Simulation summary

arsenic at the Σ11 (332)[1-10] symmetric tilt boundary of body-centered cubic Mo, preferred interstitial site, areal solute density 1/0.93 nm⁻²
functional: r²SCAN
remark: this method missed its lab check
segregation energy relative to a substitutional site in bulk Mo (negative = favorable segregation): -0.38 eV